{"formula": "an isolated pair of neutral Co and Ba atoms", "case": "lowest electronic state found, classical scattering by the repulsive part of the potential, by centre-of-mass energy", "xc": "scalar-relativistic r2SCAN", "remark": "not checked against measurements", "transport cross section at 100 eV [Å²]": 4.10, "transport cross section at 300 eV [Å²]": 2.70, "transport cross section at 1000 eV [Å²]": 1.54, "transport cross section at 3000 eV [Å²]": 0.816}
{"formula": "MoOCl4 adsorbed on dried amorphous SiO2, with strained, exposed Si and 1.4 free OH per nm²", "case": "coverage 0.69 per nm², reacted: its Mo on 1 O, its O on 1 Si, inserted into a surface bond, and in the surface 1 Si-O bond opened", "xc": "rev-vdW-DF2//r2SCAN+rVV10", "remark": "the same calculation in r2SCAN+rVV10 missed its lab check; one small patch, and a learned potential made the glass; the surface is metastable, as it has a lower form; other products may be lower", "reactive adsorption energy E_ads vs. gas-phase adsorbate (more negative = stronger binding) [eV]": -1.31}
{"formula": "aq. reaction forming Si(OH)4 plus ZrCl(OH)3 from HCl plus Zr(OH)3(OSi(OH)3)", "case": "1 mol dm⁻³ in pure water, undissociated forms, no explicit solvent", "xc": "r2SCAN-D4/SMD//B3LYP-D4", "remark": "checked against only a few measurements", "Gibbs free energy change for the reaction at 25 °C [kJ mol⁻¹]": -32.3}
{"formula": "a shorted capacitor of tetragonal (P4mm) BaTiO3 (001) between TiN(001) electrodes", "case": "16 cation planes thick, ending in TiO2 below and BaO above, rock-salt TiN strained to fit the film, abrupt single-domain model, polarized toward the top interface", "xc": "r2SCAN+rVV10", "remark": "not checked against measurements; the electrode is strained by up to 6.1%; carriers spilled into the film in r2SCAN+rVV10, so barriers and fields reflect a pinned band edge, not the interface", "internal electric field along the film normal (positive along the polarization) [MV/cm]": -0.6}
{"formula": "surface reaction CH2C(CH2)NH2* → CH2C(CH2)NH* + H* on the Ni-terminated δ-Ni2Si(100) surface (axes b < a < c)", "xc": "rev-vdW-DF2", "remark": "not checked against measurements", "reaction energy at infinite separation of the adsorbed species [eV]": 0.51}
{"formula": "a-In–Ga–Zn–O with cation ratio In:Ga:Zn = 1:1:2", "case": "O vacancy holding one H (charge 0; as H on metal; the missing O was bonded to 1 In, 1 Ga and 2 Zn; nearest metals In at 2.0 Å, In at 2.0 Å, Zn at 2.1 Å, Ga at 2.6 Å and Zn at 3.3 Å)", "xc": "HSE06", "remark": "not checked against measurements; a learned potential made the glass; it may ionize in a larger cell", "energy with respect to the mean of the two adjacent charge states (positive means this state is never stable) [eV]": 0.99}
{"formula": "amorphous Si3N4 with 4.3 NH2 and 4.3 NH per nm²", "case": "WF6 adsorbed on a full inhibitor layer of acetic acid (bound by AcOH + NH2* → C2H3O2* + NH3; 4.3 per nm²), 1.16 nm² cell, gas at 10 Pa", "xc": "transition-state theory on HSE06-D3(BJ)//r2SCAN+rVV10", "remark": "not checked against measurements; one patch of a glass that a learned potential made; the slab has a lower form; with estimated vibrations", "log10 θ_mol,eq (fractional, non-reactive) at 400 °C": -8.7}
{"formula": "(2×1) Si(100) with H on every dimer atom, one each", "case": "etch step H(g) → H (on the site's own Si), with the surface's Ge-Si parted (the first reaction of H• near the Si-Si back bond of (*Ge)(*Si)(*SiH)SiH; Ge in place of one of the site's Si neighbours), surface area of 1.18 nm² per cell", "xc": "r2SCAN+rVV10", "new Si–H bond length in the product [Å]": 1.50}
{"formula": "the aqueous equilibrium [In(HO2)(H2O)5]²⁺ + HO2⁻ ⇌ [In(HO2)2(H2O)4]⁺ + H2O", "case": "ligand, in any protonation state: peroxide", "xc": "PBE0-D3(BJ)/SMD//B3LYP-D4 with 12 explicit outer waters", "remark": "the same calculation in ωB97M-V/SMD missed its lab check; the method's mean absolute error on like measurements is 2.2 log units; a structure keeps a stray imaginary mode", "log K for binding at 25 °C": 1.8}
{"formula": "the reaction CH3* + O* → CH2* + OH* on Mo(111)", "xc": "harmonic transition-state theory on optB88-vdW//rev-vdW-DF2", "remark": "the same calculation in rev-vdW-DF2 missed its lab check on barriers", "log10 of the forward rate constant in s⁻¹ at 200 °C, per site at unit coverages": 2.0, "log10 of the forward rate constant in s⁻¹ at 300 °C, per site at unit coverages": 3.9, "log10 of the forward rate constant in s⁻¹ at 400 °C, per site at unit coverages": 5.2, "log10 of the reverse rate constant in s⁻¹ at 300 °C, per site at unit coverages": 8.2}
{"formula": "C54-TiSi2", "case": "vacancy-mediated In diffusion on the Ti sublattice, path: the lowest for long-range travel along one line", "xc": "RPBE", "remark": "not checked against measurements", "migration barrier E_m [eV]": 3.81}
{"formula": "Al2O3", "case": "Al recoil, corundum phase, site bonded to 6 oxygen atoms, 190-atom box at 0 K, one simulation with 17.2 eV transferred to the atom, knock-on in the [0.05 0.95 -1 -0.04] direction, 38° from head-on with a bonded neighbor, initial line of flight missing the oxygen atom 4.3 Å ahead by 0.8 Å", "xc": "RPBE on r2SCAN geometries", "remark": "not checked against measurements", "trajectory's peak potential energy above that of the defect-free crystal [eV]": 12.06}
{"formula": "clean Ru(0001) surface", "case": "reaction Hf(NMe2)4 → C8H23HfN4* + H* (by C-H scission; Hf(NMe2)4 = tetrakis(dimethylamido)hafnium) at a full inhibitor layer of bis(dimethylamino)dimethylsilane (bound by SiMe2(NMe2)2 → SiC6H17N2* + ½ H2; 1.9 per nm²), in-plane cell area 1.57 nm², pressure of the gas 10 Pa", "xc": "transition-state theory on optB88-vdW//r2SCAN+rVV10", "remark": "not checked against measurements; assumes that the H is carried off; the inhibitors move aside, over an unknown barrier; with estimated vibrations", "log10 of the net turnover frequency in s⁻¹ at 150 °C, neglecting competing reactions": -11.6, "log10 of the net turnover frequency in s⁻¹ at 250 °C, neglecting competing reactions": -10.7, "log10 of the net turnover frequency in s⁻¹ at 350 °C, neglecting competing reactions": -10.0}
{"formula": "a-In–Ga–Zn–O with cation ratio In:Ga:Zn = 3:1:2", "case": "O atom (bonded to 4 In; 3.46 Å from the defect) at an O vacancy (charge +2; the missing O was bonded to 3 In; nearest metals In at 2.1 Å, In at 2.2 Å, In at 2.6 Å, In at 2.7 Å and Zn at 3.6 Å)", "xc": "HSE06 on r2SCAN geometries", "remark": "such values missed their lab check; a learned potential made the glass", "¹⁷O QCC (C_Q) [MHz]": 4.24}
{"formula": "(2×1) Ge(100) with one hydrogen atom chemisorbed on each atom of the surface dimers", "case": "etch step (*Ge)2(*GeH)GeF + H2O(g) → (*Ge)(*GeH)GeF(OH) + *GeH (H2O breaking the Ge-Ge back bond), simulation cell of 1.28 nm²", "xc": "r2SCAN+rVV10", "remark": "its k-points omit Γ, so the gap may be too wide", "highest occupied level of the slab relative to the vacuum level before reaction [eV]": -5.22, "vacuum-aligned LUMO level of the starting slab [eV]": -3.83}
{"formula": "fivefold-coordinated site on GaF3(01-12)", "case": "reaction Ga* + 3 F* + 2 SiI4(g) → Ga vacancy + GaFI2(g) + 2 SiFI3(g) at a top Ga atom (originally bonded to 5 F), surface area of 2.01 nm² per cell", "xc": "rev-vdW-DF2//r2SCAN+rVV10", "remark": "r2SCAN+rVV10 missed its lab check on which materials etch", "total reaction energy per atom removed [eV]": 1.54}